Simulation summary

We ran PBE0 on CuAuLi$_4$Sb$_2$ [R3m] (+1% isotropic strain within the (0001) plane) and found that its computed band gap E$_g$ is 1.1 eV.
When Ti$_2$CSi [Pmmn] (pressurized to 3 GPa) is calculated with AM05, the computed band gap E$_g$ is 0.0 eV.